Calculated properties

H loss from Si₂H₆* to give SiH₃SiH₂* and H* on the Si-terminated (10-12) facet of NbSi₂ already carrying 5.2 I adatoms per nm², in-plane cell area 1.53 nm²; r²SCAN+rVV10//rev-vdW-DF2 (remark: the same calculation in rev-vdW-DF2 missed its lab check on clean surfaces' barriers; the layer rearranges into a higher form than its reference, and a lower one may exist; no saddle, as the path falls straight to the products; the top lies below the separated reactants or products); energy of the proposed path's top above the separately adsorbed products 0.65 eV
O₃* → O₂* + O* on Ir(111) precovered with 7.8 CO/nm², in-plane cell area 1.03 nm²; r²SCAN+rVV10//rev-vdW-DF2 (remark: the same calculation in rev-vdW-DF2 missed its lab check on clean surfaces' barriers; the layer rearranges into a higher form than its reference, and a lower one may exist; no saddle, as the path falls straight to the products; the top lies below the separated reactants or products); energy of the proposed path's top above the separately adsorbed products 2.08 eV; energy of the proposed path's top relative to the gas-phase reactant -2.85 eV